Crystal; Space group; Case; Functional; Energy of the lowest plasmon for the best-conducting or the mean polarisation [eV]
K2Au; I4/mcm; -; r2SCAN, for the best-conducting or the mean polarisation; 1.39
Pd2BiSb; P-6m2; wavelength: 633, thickness: 10; PBEsol, for the best-conducting or the mean polarisation; 13.85